Calculated properties

r²SCAN run on amorphous In-Zn oxide (In:Zn = 5:1), O atom (bonded to 4 In; 3.80 Å from the defect) at an O vacancy holding one H (charge +1; as H on metal; the missing O was bonded to 4 In; nearest metals In at 2.2 Å, In at 2.3 Å, In at 2.5 Å, In at 2.7 Å and Zn at 2.9 Å) (remark: not checked against measurements; a learned potential made the glass; without the cell's charged background, about 0.2 eV higher per unit of positive charge; with the core hole its sign may differ) finished: initial-state O 1s core-level shift (CLS) from the mean O binding energy in the defect-free film = 0.17 eV, O 1s binding energy shift in the initial-state approximation, relative to the same atom without the defect = -0.03 eV